Calculated properties

- pristine monoclinic ZrO$_{2}$($\bar{1}$11), surface O atom (bonded to 3 Zr, and to Zn of the adsorbate; 0.3 Å below the adsorbate-free surface's top heavy atom) beside the adsorbed product of the step ZnEt* → Zn* + Et* (earlier: ZnEt2 dissociates at its bond to Et), coverage = 0.75/nm2: r2SCAN ΔSCF on r2SCAN+rVV10 geometries (remark: its lab check passed, but had no case like this; the product may have lower forms) O 1s core ionization energy (relative to the vacuum level of the surface with no adsorbate, calibrated using one experimental peak) 535.32 eV, ΔBE(O 1s) vs. the substrate peak 0.17 eV, O 1s XPS shift due to initial-state effects, measured from the substrate's own peak 0.13 eV, final-state term of ΔE$_{B}$(O 1s) relative to the substrate peak 0.04 eV
- hydrogenated amorphous silicon carbide (SiC:H) with 42% H (modelled as Si40C44H60), reaction Si-C + HCl → Si-Cl + H-C of one molecule with one Si-C bond, at one 1.92 Å bond picked as typical, with the attacked Si bonded to 4 C, and the leaving C to 2 H and 2 Si at angles of 103°, 109° and 120° to the bond: PBE0-D3(BJ) on r2SCAN+rVV10 geometries (remark: not checked against measurements; the glass is a bond-switching model) ΔE(free molecule + empty glass → pre-reaction complex) 2.15 eV
- splitting of surface-bound CH$_{3}$CH$_{2}$OH into surface-bound CH$_{3}$CHOH and H on the rhodium (111) surface already carrying 1.9 ethylcyclopentadienyl ligands per square nanometer, lateral cell area: 1.57 nm²: optB88-vdW//rev-vdW-DF2 (remark: not checked against measurements) surface reaction energy ΔE, each adsorbate in its own cell 0.02 eV
- adsorbate-free Cu(111), reaction BH3 → BH2* + H* (dissociative adsorption), lateral cell area of 0.88 nm²: RPBE//r2SCAN+rVV10 (remark: r2SCAN+rVV10 missed its lab check on barriers) activation barrier from the adsorbed state 0.58 eV, relative energy of the transition state (zero = separated reactants) -0.22 eV, reverse barrier 0.12 eV
- amorphous In2O3, In atom (bonded to 5 O; 2.87 Å from the defect) at interstitial H (charge +1; as a hydroxyl; nearest metals In at 2.6 Å, In at 2.7 Å, In at 2.8 Å, In at 2.9 Å and In at 2.9 Å): HSE06 on r2SCAN geometries (remark: such values missed their lab check, which had only other elements; a learned potential made the glass) indium-115 quadrupolar coupling C_Q 361 MHz
- initially bare α-MoO3(010), after replacing 1.5 O per nm² by S, reaction O(surface) + H2S(g) → S(surface) + H2O(g), A = 1.29 nm² per surface cell: rev-vdW-DF2//r2SCAN+rVV10 (remark: not checked against measurements; the slab may be too thin) mean differential reaction energy over the range from zero to this coverage -0.15 eV, mean reaction energy between 0.8 nm⁻² and this coverage -0.17 eV
- amorphous InGaZnO4 of low density (5.53 g/cm³), O atom (neighbours Ga at 1.87 Å (which has 4 O), Zn at 1.89 Å (4 O), In at 2.06 Å (5 O); 3.23 Å from the defect) at an O vacancy (charge 0; the missing O was bonded to 1 Ga and 3 Zn; nearest metals Zn at 1.7 Å, Ga at 1.8 Å, Zn at 2.2 Å, Zn at 3.3 Å and Zn at 3.5 Å), 1 eV broadening, energy scale calibrated to ZnO's measured peak: r2SCAN with a full core hole (remark: not checked against measurements; a learned potential made the glass) absolute height of the 1st of 3 peaks in the oxygen K-edge absorption spectrum 0.87 Mb, oxygen K-edge photoabsorption cross section at peak 2 of 3 0.78 Mb, absolute height of the 3rd of 3 oxygen K-edge absorption peaks 0.81 Mb
- Mn solute at the Σ9 (114)[1$\bar{1}$0] STGB in fcc Ir, on Ir sites, solute coverage 3.19 atoms/nm²: LDA (remark: a lower structure may exist) magnetic moment of the Mn solute 3.22 Bohr magnetons
- amorphous In-Ga mixed oxide with a molar In-to-Ga ratio of 1:1, O atom (bonded to 1 In and 2 Ga; 2.96 Å from the defect) at an O vacancy holding one H (charge +1; as H on metal; the missing O was bonded to 1 In and 2 Ga; nearest metals Ga at 1.9 Å, In at 2.2 Å, Ga at 2.4 Å, Ga at 2.9 Å and Ga at 3.5 Å): r2SCAN (remark: such values missed their lab check; a learned potential made the glass) nuclear quadrupole coupling constant C_Q of ¹⁷O 5.19 MHz, η$_{Q}$ 0.15
- amorphous In-Zn mixed oxide with a molar In-to-Zn ratio of 1:2, Zn atom (bonded to 5 O; 3.14 Å from the defect) at an O vacancy (charge 0; the missing O was bonded to 2 In and 2 Zn; nearest metals Zn at 1.5 Å, Zn at 1.6 Å, In at 2.3 Å, In at 2.6 Å and Zn at 2.9 Å): r2SCAN (remark: not checked against measurements; a learned potential made the glass; with the core hole its sign may differ) initial-state Zn 1s core-level binding energy shift relative to the Zn average in the defect-free film -0.27 eV, defect-induced initial-state shift in the Zn 1s binding energy of the same atom 0.04 eV
- the aqueous oxidation of the Si-Si bond of SiH2(NH2)-SiH3 (a cluster model of silicon-rich nitride) by HO2⁻, 3 further explicit waters, etchant at 1 mol/L, multistep oxidation: r2SCAN-D4/SMD//B3LYP-D4 (remark: this method missed its lab check; probably overstates the barrier, as another protonated group would leave first) Gibbs free energy of activation ΔG‡ at 25 °C for the greatest climb from the reactants or any previously reached minimum (whether or not on the path) 39.1 kJ/mol, log10 of the reaction rate per bond in 1/s from the Eyring equation at 25 °C with 1 M etchant 5.9
- a bilayer of α-In2Se3-type Ga2Te3 (fourfold side down) in AbBcA BcCaB stacking, sites lettered from the bottom, anions in capitals: rev-vdW-DF2 (remark: not checked against measurements; rough, as the gap is nearly or fully closed; a layer's own planes slip at some shifts, so it may keep its form only by symmetry; sensitive to the choice of valence shells) van der Waals gap (distance between facing atomic planes) 3.182 Å